DFT results

Within r2SCAN, CsKBaMnBr6 in P3m1, no. 156 is found to have a highest zone-centre vibration of the computed cell of 182.7 cm⁻¹ and a largest spin moment on one atom of 4.615 μB.

GaSbTa2O8 in P2 was studied in MACE-MPA-0 (machine-learned potential), where its highest zone-centre vibration of the computed cell equals 803.5 cm⁻¹.

Within MACE-MPA-0 (machine-learned potential), Zr4FeNi in I422, no. 97 is found to have a highest zone-centre vibration of the computed cell of 199.8 cm⁻¹ and an energy of mixing from Zr2Ni and Zr2Fe in the I4/mcm structure of 8.575 meV/atom.

Within HSE06, GaAl3As2PSb in Cm, no. 8 is found to have a highest zone-centre vibration of the computed cell of 393.6 cm⁻¹ and an energy of mixing from GaAl3P3Sb and GaAl3As3Sb in the R3m structure of 2.852 meV/atom.

Cu2HgSnTe3Se in Cm was studied in r2SCAN, where its highest zone-centre vibration of the computed cell equals 203.6 cm⁻¹ and its energy of mixing from Cu2HgSnTe4 and Cu2HgSnSe4 in the I-42m structure equals 7.836 meV/atom.

ScSe2 in C2/m, no. 12 was studied in PET-OMat-S (machine-learned potential), where its highest zone-centre vibration of the computed cell equals 250.9 cm⁻¹.

Within PBEsol, BeSe in P42/mnm is found to have a highest zone-centre vibration of the computed cell of 566.2 cm⁻¹.

TaRuCoPt in P2/m, no. 10 was studied in PET-OMat-S (machine-learned potential), where its highest zone-centre vibration of the computed cell equals 237.1 cm⁻¹.

Within PET-MAD-S 1.6 (machine-learned potential), Tl2InH3F6 in C2/m, no. 12 is found to have a highest zone-centre vibration of the computed cell of 1423 cm⁻¹.

Within r2SCAN, BaCuSn3 in I4mm, no. 107 is found to have a highest zone-centre vibration of the computed cell of 165.4 cm⁻¹.

ZnTlAlS3Te in P1, no. 1 was studied in HSE06, where its highest zone-centre vibration of the computed cell equals 426.9 cm⁻¹.

Within PET-OMat-S (machine-learned potential), Ti3Ru3Ir2RhAl3 in Imm2, no. 44 is found to have a highest zone-centre vibration of the computed cell of 349.3 cm⁻¹ and an energy of mixing from TiRuRhAl and TiRuIrAl in the F-43m structure of 0.265 meV/atom.

Within PET-OMat-S (machine-learned potential), CrPtPdCu in F222, no. 22 is found to have a highest zone-centre vibration of the computed cell of 245.2 cm⁻¹.

Within r2SCAN+D3(BJ)-ATM, Sr2MgN6C6O6 in R-3, no. 148 is found to have a highest zone-centre vibration of the computed cell of 1580 cm⁻¹.

Within MACE-MPA-0 (machine-learned potential), MgZr2In in Fmmm, no. 69 is found to have a highest zone-centre vibration of the computed cell of 246.3 cm⁻¹.

Within MACE-MPA-0 (machine-learned potential), CoInO4 in P21/c, no. 14 is found to have a highest zone-centre vibration of the computed cell of 576.6 cm⁻¹.